* RbGd(SO4)2 (P2/c): r²SCAN Gd magnetic moment 6.87 Bohr magnetons
* Ba4RhO6 (R-3c): r²SCAN ratio of bulk modulus to shear modulus 2.16, longitudinal sound velocity 4.61 km/s, vt 2.47 km/s, average acoustic velocity 2.76 km/s, Debye temperature TD 317 K, amorphous limit of the lattice thermal conductivity 0.79 W m⁻¹ K⁻¹
* Na4AgCu3F12 (Im-3): r2SCAN+U mean atomic volume 12.6 Å³ per atom
* GdAmV2O8 (I-4m2): r²SCAN hole eff. mass (c direction) 15 mₑ
* SrCoAgP (P4/nmm): r²SCAN magnetic moment per atom 0.00 Bohr magnetons per atom
* CeRhSi3 (I4mm): r²SCAN n(Ce 5d) per atom summed over filled states 2.3, occupied Ce 5d band center relative to the Fermi level -3.38 eV, n(Ce 4f) per atom summed over filled states 1.2, occupied Ce 4f band center relative to the Fermi level -0.51 eV, n(Rh 4d) per atom summed over filled states 8.4, occupied Rh 4d band center relative to the Fermi level -3.66 eV
* Ba2MnF6 (I4/mmm): r2SCAN+U magnetic moment per atom 0.00 Bohr magnetons per atom
* ordered Sr0.5Ca0.5Te0.5Se0.5 (R3m): r2SCAN+rVV10 n(Te 5s) per atom summed over filled states 1.8, band center ε_5s − E_VBM of occupied Te states -9.84 eV, n(Te 5p) per atom summed over filled states 5.4, band center ε_5p − E_VBM of occupied Te states -1.38 eV, n(Se 4p) per atom summed over filled states 5.4, band center ε_4p − E_VBM of occupied Se states -1.92 eV